First-principles data

r2SCAN with HSE06 band edges gives the Ti₅Si₃–Si(100) interface, with Te segregated at the interface (remark: this method failed its lab check) an n-type Schottky barrier height of 0.27 eV and a p-type Schottky barrier height of 0.85 eV.
r2SCAN+rVV10 with HSE06 band edges predicts that Co₂Si(100)/t-ZrO₂(001) (remark: this method failed a lab check: a barrier's change between two metals on one substrate) has an n-type Schottky barrier height of 1.26 eV and a p-type Schottky barrier height of 4.44 eV.